Simulation summary

[mBEEF] monoclinic SnPbSi4Ge6 (#5): calculated band gap = 0.60 eV
[HSE03] hexagonal Y-Ni-Ga-Sn compound Y3NiGa3Sn2(10-10) (#189), film thickness 6.2 Å: calculated band gap = 0.00 eV
[evGW0@r2SCAN] monoclinic ordered AgAlS0.5Se1.5 (#5): calculated band gap = 2.77 eV
[DFT (PBEsol)] tetragonal barium lead copper oxide (BaPbCu4O4) (#119): calculated band gap = 1.44 eV
[HSE06 hybrid DFT] hexagonal barium zinc silicide (BaZnSi) (#194), (11-20) facet, film thickness 8.6 Å: calculated band gap = 0.43 eV
[r2SCAN+D3(BJ)] monoclinic ordered Si0.25Ge0.75S (#8): calculated band gap = 0.20 eV
[HSE06 hybrid DFT] Ba2AuCu (Fm-3m), (110) surface, 8.2 Å film: calculated band gap = 0.00 eV
[HSE06 hybrid DFT] BaNiGa2 (R-3m), (11-20) surface, 8.3 Å film: calculated band gap = 0.00 eV
[HSE06 hybrid DFT] monoclinic In-Au-Sn compound In2Au2Sn(010) (#11), film thickness 7.1 Å: calculated band gap = 0.00 eV
[HISS] monoclinic hafnium ruthenium silicide (Hf2RuSi2) (#12), (010) facet, film thickness 8.0 Å: calculated band gap = 0.00 eV
[HSE06 hybrid DFT] tetragonal ordered Sr0.75Ca0.25S(110) (#123), film thickness 14.7 Å: calculated band gap = 3.49 eV
[HISS] monoclinic MgCu2SiSe3Te(010) (#8), film thickness 16.3 Å: calculated band gap = 2.79 eV
[r2SCAN meta-GGA] monoclinic ordered AlP0.6As0.4(010) (#8), film thickness 3.9 Å: calculated band gap = 2.51 eV
[revTPSS] Y4Hf2As5P (Cm): calculated band gap = 0.00 eV
[HISS] monoclinic hafnium titanium palladium antimonide (Hf4Ti2PdSb) (#6): calculated band gap = 0.00 eV
[HISS] orthorhombic ZnInNO(100) (#29), film thickness 11.7 Å: calculated band gap = 2.04 eV